Computed values

At the r²SCAN+rVV10 level, a short-circuited Ru(0001)/Hf₀.₅Zr₀.₅O₂(111)/Ru(0001) capacitor with a polar Pca2_1 film (6 cation planes thick, ordered alloy, hcp Ru strained to fit the film, abrupt single-domain model, polarization counted from cubic fluorite, with Al in place of the metal of the electrode's first plane at its top interface, polarized toward the top interface, at the interface that the polarization points toward) (remark: not checked against measurements) shows an areal density of Hf(film)–Al(electrode) contacts of 11.0 per nm², a minimum Hf(film)–Al(electrode) interatomic distance d_min of 3.04 Å and an average Hf(film)–Al(electrode) bond length of 3.23 Å.